{"formula": "orthorhombic Y5Ga2Si2", "sg": "Cmce, orthorhombic", "xc": "DFT-r2SCAN", "mean Bader atomic volume of yttrium [Å³]": 17.4, "mean Bader atomic volume of gallium [Å³]": 34.5, "mean Bader atomic volume of silicon [Å³]": 30.5}
{"formula": "triclinic C6H20CuMnO16", "sg": "P-1, triclinic", "xc": "r²SCAN+U+rVV10", "mean Bader atomic volume of copper [Å³]": 9.3, "mean Bader atomic volume of manganese [Å³]": 10.2, "mean Bader atomic volume of hydrogen [Å³]": 2.5, "mean Bader atomic volume of carbon [Å³]": 6.1, "mean Bader atomic volume of oxygen [Å³]": 16.0}
{"formula": "AgIrS2", "sg": "P63/mmc", "xc": "DFT-r2SCAN", "mean Bader atomic volume of silver [Å³]": 25.3, "mean Bader atomic volume of iridium [Å³]": 15.7, "mean Bader atomic volume of sulfur [Å³]": 18.7}
{"formula": "triclinic Na[B(OH)3][B3O3F2(OH)2]", "sg": "P-1, triclinic", "xc": "DFT-r2SCAN", "mean Bader atomic volume of sodium [Å³]": 8.5, "mean Bader atomic volume of hydrogen [Å³]": 1.6, "mean Bader atomic volume of boron [Å³]": 1.5, "mean Bader atomic volume of oxygen [Å³]": 18.1, "mean Bader atomic volume of fluorine [Å³]": 15.7}
{"formula": "rhombohedral La2RhAu", "sg": "R-3m, rhombohedral", "xc": "DFT-r2SCAN", "mean Bader atomic volume of lanthanum [Å³]": 23.1, "mean Bader atomic volume of rhodium [Å³]": 30.0, "mean Bader atomic volume of gold [Å³]": 34.5}
{"formula": "C15 ScIr2", "sg": "Fd-3m, cubic", "xc": "DFT-r2SCAN", "mean Bader atomic volume of scandium [Å³]": 10.7, "mean Bader atomic volume of iridium [Å³]": 19.6}
{"formula": "tetragonal SmNiB4", "sg": "I4/mmm, tetragonal", "xc": "DFT-r2SCAN", "mean Bader atomic volume of samarium [Å³]": 15.6, "mean Bader atomic volume of nickel [Å³]": 11.4, "mean Bader atomic volume of boron [Å³]": 8.7}
{"formula": "monoclinic RbKVSe2S", "sg": "C2/m, monoclinic", "xc": "r²SCAN+rVV10", "mean Bader atomic volume of rubidium [Å³]": 28.9, "mean Bader atomic volume of potassium [Å³]": 21.8, "mean Bader atomic volume of vanadium [Å³]": 10.9, "mean Bader atomic volume of selenium [Å³]": 43.8, "mean Bader atomic volume of sulfur [Å³]": 32.5}